First-principles data

Formula & Symmetry & System & Method & Remark & Result \\
\hline
Fe-Rh-Ga compound FeRh$_{5}$Ga$_{4}$ & No. 123 & (110) surface plane, slab thickness = 6.3 Å & AM05 & - & density of electronic states g(E) within roughly 0.2 eV on either side of the Fermi level 0.573 states/eV per atom; spin polarization ratio near the Fermi energy -16.34 %; largest single-site spin moment (m$_{max}$) 3.312 Bohr magnetons \\
(100)-oriented ordered Mg$_{0.25}$Zn$_{0.75}$O surface & No. 139 & slab thickness = 10.6 Å & r²SCAN+D4 & - & γ$_{surf}$ 1.08 J/m2 \\
zirconium nickel boride (ZrNiB$_{4}$) & No. 65 & - & GGA-PBEsol & - & V/N 8.7 Å3/atom \\
Sc-Ni-Ga compound Sc$_{3}$Ni$_{2}$Ga & No. 123 & (110) surface plane, slab thickness = 11.2 Å & DFT-LDA & - & density of electronic states g(E) within roughly 0.2 eV on either side of the Fermi level 0.778 states/eV per atom \\
D019 WIr$_{3}$ & No. 194 & Mg dopant on an Ir site, 1/18 substitution & r²SCAN & - & unit-cell parameter a 5.517 Å; lattice constant c 4.407 Å; mean dopant-site bond length (CN = 12) 2.753 Å; ΔV/V (per-atom volumes) 0.447 % \\
Cs3KNa2P3H3 & R3 & - & r²SCAN & - & computed band gap E$_{g}$ 1.37 eV \\
V-Mo-Rh compound V$_{5}$Mo$_{4}$Rh & No. 123 & (110) surface plane, slab thickness = 6.4 Å & HSE & - & electron work function 4.81 eV \\
magnesium nickel bromide (Mg$_{2}$NiBr$_{6}$) & No. 12 & 2D slab, 1L & rVV10 & - & harmonic average of the effective mass of holes over crystal directions 0.934 m_e; largest single-site spin moment (m$_{max}$) 1.421 Bohr magnetons \\
Sc-Rh-Cu-Al compound Sc$_{3}$RhCu$_{2}$Al$_{3}$ & No. 189 & - & GGA-PBEsol & - & density of electronic states g(E) within roughly 0.4 eV on either side of the Fermi level 0.724 states/eV per atom \\
hafnium titanium molybdenum nitride (HfTi$_{4}$MoN$_{6}$) & No. 12 & - & r²SCAN & - & unit-cell parameter a 10.09 Å; unit-cell parameter b 3.031 Å; lattice constant c 8.650 Å \\
nickel(II) aluminate (NiAl$_{2}$O$_{4}$) & No. 227 & - & r²SCAN-L & - & density of electronic states g(E) within roughly 0.4 eV on either side of the Fermi level 0.440 states/eV per atom; spin polarization ratio near the Fermi energy -100 %; largest single-site spin moment (m$_{max}$) 1.598 Bohr magnetons \\
LiH$_{2}$N & No. 15 & 2D slab, 1L & rVV10 & - & harmonic average of the effective mass of holes over crystal directions 1.092 m_e \\
Ag-Al-Cd compound Ag$_{10}$AlCd & No. 12 & - & r²SCAN & - & E$_{f}$ -0.03 eV/atom \\
LaCoBN & P4/nmm & (100) surface, 12.9 Å film & HSE & - & density of electronic states g(E) within roughly 0.2 eV on either side of the Fermi level 0.193 states/eV per atom \\
manganese copper oxide (MnCuO$_{2}$) & No. 98 & - & r²SCAN & doubtful: the cell and its end members may not have kept one structure & mixing energy relative to CuO and MnO in the P42/mmc structure -77.67 meV per atom \\
Hf3GeCN & P-3m1 & Al substituting for Ge, 1 in 6 & GGA-PBEsol & - & density of electronic states g(E) within roughly 0.4 eV on either side of the Fermi level 0.289 states/eV per atom \\
Mg-Sn compound Mg$_{2}$Sn$_{5}$ & No. 127 & - & r²SCAN+D3(BJ)-ATM & doubtful & density of electronic states g(E) within roughly 0.4 eV on either side of the Fermi level 0.427 states/eV per atom \\
niobium vanadium oxide (NbV$_{3}$O$_{10}$) & No. 6 & - & rev-vdW-DF2 & doubtful & conduction-band effective mass 1.57 m_e \\
Ca2Pd3NiAs4 & P-4m2 & neutral Ni interstitial, 30-atom cell, from the pure elements & PET-OMat-S (machine-learned potential) & - & energy of formation 0.98 eV \\
Ti-Fe-Ga compound Ti$_{3}$Fe$_{2}$Ga & No. 123 & (110) surface plane, slab thickness = 8.2 Å & r²SCAN & - & mean NN distance 2.488 Å; film thickness (nucleus to nucleus) 6.577 Å; separation of the closest pair of atoms 2.324 Å \\
Mg-Ru-Ga compound MgRuGa$_{2}$ & No. 14 & - & r²SCAN & - & density of electronic states g(E) within roughly 0.4 eV on either side of the Fermi level 0.380 states/eV per atom \\
Ni-Cu compound NiCu & No. 12 & (001) surface plane, slab thickness = 8.5 Å & r²SCAN & - & net magnetic moment μ 0.25 μB per atom \\
hafnium niobium carbide (Hf$_{2}$NbC$_{3}$) & No. 164 & - & GGA-PBEsol & - & density of electronic states g(E) within roughly 0.4 eV on either side of the Fermi level 0.252 states/eV per atom \\
Mn-Sn-Pb compound Mn$_{2}$SnPb$_{3}$ & No. 42 & - & MACE-MPA-0 (machine-learned potential) & - & incompressibility 47 GPa \\
Ta-Cu-Ga compound Ta$_{4}$CuGa & No. 97 & Ni dopant on a Cu site, 1/4 substitution & r²SCAN+rVV10 & - & density of electronic states g(E) within roughly 0.4 eV on either side of the Fermi level 0.684 states/eV per atom \\
dibismuth tritelluride (Bi$_{2}$Te$_{3}$) & - & neutral Bi vacancy (5-fold site) in a sheet, 30-site supercell, μ_Bi at the Bi-rich limit & GGA-PBEsol & - & energy of formation 1.79 eV \\
YSc2Pd4Zn & R-3m & (11-20) surface, 11.4 Å film & r²SCAN & - & mean NN distance 2.687 Å; film thickness (nucleus to nucleus) 9.677 Å; separation of the closest pair of atoms 2.512 Å \\
ordered W$_{0.5}$Mo$_{0.5}$Pt & No. 6 & Ta dopant on a Mo site (next to 2 Mo, 8 Pt and 2 W), 1/8 substitution & GGA-PBEsol & - & density of electronic states g(E) within roughly 0.4 eV on either side of the Fermi level 0.771 states/eV per atom \\
Sc$_{4}$GeO$_{8}$ & No. 12 & - & SevenNet-0 (machine-learned potential) & - & V/N 12.3 Å3/atom \\
Mg$_{3}$Se$_{2}$S & No. 8 & - & r²SCAN & - & computed band gap E$_{g}$ 3.37 eV \\
pentavanadium octasulfide (V$_{5}$S$_{8}$) & No. 12 & Lu dopant on a vanadium site (site 3 of 3), 1/10 substitution & HSE & doubtful: the cells may be in different spin or electronic states, so their differences needn't come from the stated change & energy of substitution -3.52 eV \\
H$_{4}$CuBO$_{4}$Cl & No. 85 & Al dopant on a B site, 1/4 substitution & r²SCAN & - & energy of substitution -1.25 eV \\